Calculated properties

## Ta (Im3̄m, No. 229), [110] tensile deformation with full transverse and shear relaxation
DFT (PBEsol) results
remark: not checked against measurements; in r2SCAN an instability sets in before the peak
engineering tensile strain at the peak stress: 35 %

## InSb (F-43m), in tension along [100], other stresses relaxed
DFT (PBEsol) results
remark: not checked against measurements
engineering tensile strain at the peak stress: 27.5 %

## CaF₂ (Fm3̄m, No. 225), C1 (fluorite) structure, fully relaxed tensile deformation in the [110] direction
DFT (PBEsol) results
remark: not checked against measurements; in r2SCAN an instability sets in before the peak
engineering tensile strain at the peak stress: 25 %

## NbAl3 (I4/mmm), D022 structure, in tension along [110], other stresses relaxed
RPBE results
remark: not checked against measurements
engineering tensile strain at the peak stress: 20 %

## HfO₂ (P2₁/c, No. 14), baddeleyite lattice, a < b < c, β = 100°, stretched along [101̄], other σij = 0
RPBE results
remark: not checked against measurements; the functionals may not fail in the same way; the crystal gives way abruptly
engineering tensile strain at the peak stress: 5.6 %

## Si₃N₄ (P6₃/m, No. 176), structure type β-Si₃N₄, tensile axis ∥ [0001], other σij = 0
r2SCAN meta-GGA results
remark: not checked against measurements
engineering tensile strain at the peak stress: 22.5 %

## C (Fd-3m), in tension along [210], other stresses relaxed
DFT (PBEsol) results
remark: not checked against measurements; in r2SCAN an instability sets in before the peak
engineering tensile strain at the peak stress: 25 %

## AlAs (F4̄3m, No. 216), [111] tensile deformation with full transverse and shear relaxation
RPBE results
remark: not checked against measurements
engineering tensile strain at the peak stress: 16.2 %

## Al (Fm3̄m, No. 225), [221] tensile deformation with full transverse and shear relaxation
RPBE results
remark: not checked against measurements
engineering tensile strain at the peak stress: 12.5 %

## NbLiO₃ (R3c, No. 161), LiNbO₃-type crystal, [0001] tensile test, cell otherwise free to relax
r2SCAN meta-GGA results
remark: not checked against measurements; in r2SCAN an instability sets in before the peak
engineering tensile strain at the peak stress: 20 %

## Ir (Fm3̄m, No. 225), [211] tensile deformation with full transverse and shear relaxation
RPBE results
remark: not checked against measurements; in r2SCAN an instability sets in before the peak
engineering tensile strain at the peak stress: 12.5 %

## AlN (P6₃mc, No. 186), WZ, [21̄1̄3] tension, other σij = 0
DFT (PBEsol) results
remark: not checked against measurements
engineering tensile strain at the peak stress: 22.5 %

## SiC (P6₃mc, No. 186), 4H phase, stretched in the [0001] direction, transverse and shear stresses relaxed
DFT (PBEsol) results
remark: not checked against measurements
engineering tensile strain at the peak stress: 15 %

## Si (Fd3̄m, No. 227), [210] tensile deformation with full transverse and shear relaxation
RPBE results
remark: not checked against measurements
engineering tensile strain at the peak stress: 22.5 %

## NiSi (Pnma), MnP-type structure, axes b < a < c, in tension along [101], other stresses relaxed
RPBE results
remark: not checked against measurements; not well converged with the k-mesh, so an early peak may not be real; the crystal gives way abruptly
engineering tensile strain at the peak stress: 2.8 %

## SiO₂ (P3₁21, No. 152), trigonal α-quartz lattice, stretched along [101̄1], other strains unconstrained
r2SCAN meta-GGA results
remark: not checked against measurements; the indices depend on the axes' setting, which may be turned 180° about c from the usual one
engineering tensile strain at the peak stress: 32.5 %

## AlRu (Pm3̄m, No. 221), [111] tensile deformation with full transverse and shear relaxation
r2SCAN meta-GGA results
remark: not checked against measurements; run without spin, though a magnetic state lies lower at the highest stress; in r2SCAN an instability sets in before the peak
engineering tensile strain at the peak stress: 17.5 %

## Au (Fm3̄m, No. 225), [110] tensile deformation with full transverse and shear relaxation
r2SCAN meta-GGA results
remark: not checked against measurements; so low a stress is rough, and there may be a later peak
engineering tensile strain at the peak stress: 4.3 %

## CeO2 (Fm-3m), fluorite-type structure, in tension along [110], other stresses relaxed
r2SCAN meta-GGA results
remark: not checked against measurements; in r2SCAN an instability sets in before the peak
engineering tensile strain at the peak stress: 27.5 %

## WSi2 (I4/mmm), C11b structure, in tension along [001], other stresses relaxed
r2SCAN meta-GGA results
remark: not checked against measurements; in r2SCAN an instability sets in before the peak
engineering tensile strain at the peak stress: 17.5 %

## Nb (Im3̄m, No. 229), [110] tensile deformation with full transverse and shear relaxation
DFT (PBEsol) results
remark: not checked against measurements; in r2SCAN an instability sets in before the peak
engineering tensile strain at the peak stress: 40 %

## Al₂O₃ (R3̄c, No. 167), corundum structure, uniaxial tension along [21̄1̄3], all other stress components relaxed
DFT (PBEsol) results
remark: not checked against measurements
engineering tensile strain at the peak stress: 10 %

## GeTe (R3m, No. 160), polar rhombohedral structure, in tension along [10-10], other stresses relaxed
r2SCAN meta-GGA results
remark: not checked against measurements; the functionals may not fail in the same way; the crystal gives way abruptly
engineering tensile strain at the peak stress: 2.1 %

## In (I4/mmm, No. 139), body-centred tetragonal structure, in tension along [100], other stresses relaxed
RPBE results
remark: not checked against measurements; in r2SCAN the structure is unstable, or nearly so, even before it's strained; so low a stress is rough, and there may be a later peak; the functionals may not fail in the same way; earlier instabilities weren't tested
engineering tensile strain at the peak stress: 10 %